Calculated properties

Formula; Symmetry; System; Functional; Remark; Result
Fe4Ni5; -; (100) film, about 11 Å thick ({110} on the underlying cubic axes), with Ru for the outermost Fe; PBEsol; -; "density of states N(E) averaged over approximately EF ± 0.2 eV 1.263 states/eV per atom; degree of spin polarisation around EF -34.85 %; highest spin moment of any atom 2.732 μB"
Pd2NiTe2; Ibam, No. 72; (010) surface plane, 16.9-Å-thick slab; HSE06; -; density of states N(E) averaged over approximately EF ± 0.2 eV 0.404 states/eV per atom
Sc5Pd4Zn; P4/mmm; -; r²SCAN; -; density of states N(E) averaged over approximately EF ± 0.2 eV 0.645 states/eV per atom
AgP2F12; P-1, No. 2; nanosheet, layer count 2; r2SCAN+D3(BJ); doubtful: the average over energy may be far from the value at the Fermi level itself, and can even change the other way; density of states N(E) averaged over approximately EF ± 0.2 eV 0.367 states/eV per atom
W2Pt3Pd; Pmm2, No. 25; (110) surface plane, 9.0-Å-thick slab; r2SCAN+rVV10; -; density of states N(E) averaged over approximately EF ± 0.2 eV 0.536 states/eV per atom
Ca2RhGeSn; C2/m, No. 12; (010) surface plane, 8.8-Å-thick slab; HSE06; -; density of states N(E) averaged over approximately EF ± 0.2 eV 0.315 states/eV per atom
RhPt2Sn4; R-3m; (10-11) surface, 10.9 Å film; PBEsol; doubtful; density of states N(E) averaged over approximately EF ± 0.2 eV 0.445 states/eV per atom
Ti3WCo2; P4/mmm, No. 123; (110) surface plane, 8.6-Å-thick slab; r2SCAN+rVV10; -; density of states N(E) averaged over approximately EF ± 0.2 eV 0.938 states/eV per atom
Rh2In3; -; film with its surfaces parallel to the (0001) planes, thickness ≈ 11 Å, Ga substituted for the outermost In; PBEsol; -; density of states N(E) averaged over approximately EF ± 0.2 eV 0.512 states/eV per atom
Ni6SnTe2; I4mm; (100) surface, 5.6 Å film; optB88-vdW; -; density of states N(E) averaged over approximately EF ± 0.2 eV 0.865 states/eV per atom
ZrPdSi; P-62m, No. 189; (10-10) surface plane, 17.1-Å-thick slab; r²SCAN; -; density of states N(E) averaged over approximately EF ± 0.2 eV 0.492 states/eV per atom
NbMnCoGa; F-43m, No. 216; (110) surface plane, 10.4-Å-thick slab; r²SCAN; -; "density of states N(E) averaged over approximately EF ± 0.2 eV 0.769 states/eV per atom; degree of spin polarisation around EF -23.90 %; highest spin moment of any atom 3.714 μB"
ScNbSi; P4/nmm, No. 129; (100) surface plane, 3.8-Å-thick slab; PBEsol; -; density of states N(E) averaged over approximately EF ± 0.2 eV 1.071 states/eV per atom
UPtGe; Imm2, No. 44; (100) surface plane, 8.7-Å-thick slab; r²SCAN; -; "density of states N(E) averaged over approximately EF ± 0.2 eV 1.065 states/eV per atom; degree of spin polarisation around EF 62.82 %; highest spin moment of any atom 2.616 μB"
Zr2WVC4; -; (11-20) film, about 8 Å thick, with Hf for the outermost Zr; HSE06; -; density of states N(E) averaged over approximately EF ± 0.2 eV 0.250 states/eV per atom
LiNi2Si; -; film with its surfaces parallel to the (110) planes, ~10 Å thick; rMS-RPBEl; -; density of states N(E) averaged over approximately EF ± 0.2 eV 0.543 states/eV per atom
Y2PdGe2; P4/mbm, No. 127; -; HSE06; -; density of states N(E) averaged over approximately EF ± 0.2 eV 0.464 states/eV per atom
Fe3Al2B2; Cmmm; (110) surface, 11.4 Å film; optB88-vdW; -; "density of states N(E) averaged over approximately EF ± 0.2 eV 0.679 states/eV per atom; degree of spin polarisation around EF -3.15 %; highest spin moment of any atom 1.488 μB"
Ru5Rh; R32, No. 155; (10-10) surface plane, 5.4-Å-thick slab; vdW-DF-C09; -; density of states N(E) averaged over approximately EF ± 0.2 eV 1.602 states/eV per atom
V4Al5; I4/mmm, No. 139; (001) surface plane, 3.5-Å-thick slab; PBEsol; -; density of states N(E) averaged over approximately EF ± 0.2 eV 1.184 states/eV per atom
La5PAs4; Immm, No. 71; -; vdW-DF3-opt1; -; density of states N(E) averaged over approximately EF ± 0.2 eV 0.111 states/eV per atom
Ba2PdGa2; C2/m, No. 12; (010) surface plane, 8.6-Å-thick slab; LDA; -; density of states N(E) averaged over approximately EF ± 0.2 eV 0.830 states/eV per atom
PdSbF6; Fm-3m; -; r²SCAN; -; density of states N(E) averaged over approximately EF ± 0.2 eV 0.740 states/eV per atom
Rh2Pt3; I4/mmm, No. 139; (101) surface plane, 8.1-Å-thick slab; HSE03; -; density of states N(E) averaged over approximately EF ± 0.2 eV 1.240 states/eV per atom
Zr3CoNi2Al3; P-62m, No. 189; -; r2SCAN+rVV10; -; density of states N(E) averaged over approximately EF ± 0.2 eV 0.633 states/eV per atom
PtNi6Zn2; C2/m, No. 12; (100) surface plane, 15.1-Å-thick slab; BEEF-vdW; -; "density of states N(E) averaged over approximately EF ± 0.2 eV 1.176 states/eV per atom; degree of spin polarisation around EF -61.71 %; highest spin moment of any atom 0.659 μB"
Ru3PtGeSi3; -; film with its surfaces parallel to the (110) planes, thickness ≈ 11 Å, Pb substituted for the outermost Si; PBEsol; doubtful; density of states N(E) averaged over approximately EF ± 0.2 eV 0.383 states/eV per atom
V3Mn2Co; P4/mmm, No. 123; (110) surface plane, 8.1-Å-thick slab; optPBE-vdW; -; "density of states N(E) averaged over approximately EF ± 0.2 eV 0.943 states/eV per atom; degree of spin polarisation around EF 11.64 %; highest spin moment of any atom 0.735 μB"
Ru2AlP; Cmcm, No. 63; (100) surface plane, 4.6-Å-thick slab; r2SCAN+rVV10; -; density of states N(E) averaged over approximately EF ± 0.2 eV 0.704 states/eV per atom
Ta4Nb2C5; C2/m, No. 12; (110) surface plane, 9.0-Å-thick slab; HSE06; -; density of states N(E) averaged over approximately EF ± 0.2 eV 0.374 states/eV per atom
Mg3PdIn; C2/m, No. 12; (001) surface plane, 8.7-Å-thick slab; LDA; doubtful; density of states N(E) averaged over approximately EF ± 0.2 eV 0.556 states/eV per atom
BaPt3; R-3m, No. 166; (10-10) surface plane, 6.6-Å-thick slab; HSE12s; -; density of states N(E) averaged over approximately EF ± 0.2 eV 0.425 states/eV per atom